Calculated properties

PBEsol run on B19 Mg0.5Cd0.5 finished: ρ(300 K) for 8 nm × 8 nm wire = 14.4 μΩ cm
r2SCAN+rVV10 run on Ag2MnZrS4 (Pm) finished: polar well depth = 0.6 meV atom⁻¹, polarisation switching energy barrier E_b = 25.2 meV atom⁻¹
r2SCAN run on LaRuC2 (Cmcm) finished: E_f = -0.3 eV/atom
PET-MAD, quasi-harmonic to first order, on a structure that the potential relaxed and DFT didn't run on PaRhPb (F-43m) finished: α_c (300 K, MLIP) = 10.4 10⁻⁶/K
r2SCAN run on LaTbC4 (C2/m) (remark: 4f moments left out) finished: magnetization M = 0.0 μB/atom
a constant relaxation time in r2SCAN with spin-orbit coupling run on KLiZn2Bi2 (P-3m1), temperature: 300 finished: Seebeck coefficient α (no doping, 300 K) = -47 uV/K
optB86b-vdW run on K2PdPt (P-4m2) finished: volumetric mass density = 4.79 g/cm^3, N(E_F) = 0.68 per eV per atom
r2SCAN run on Sc2Zr12Ni10Cu41 (P-6) finished: volumetric mass density = 8.29 g/cm^3, ΔE vs. competing phases = 14 meV atom⁻¹, E_coh = 4.56 eV/atom, N(E_F) = 0.51 per eV per atom